Calculated properties

BaCl4Sr (11-20) surface [R-3m, no. 166], 10.0 Å film by rMS-RPBEl → calculated band gap 5.3 eV
Pd2AgAuZn [Cmcm] by r2SCAN → E_form -0.3 eV per atom
CHfNZr (11-20) surface [P3m1, no. 156], 4.8 Å film by PBEsol → work function 3.5 eV
PbSi2Sn3 [I-4m2, no. 119] by HSE06 → calculated band gap 0.0 eV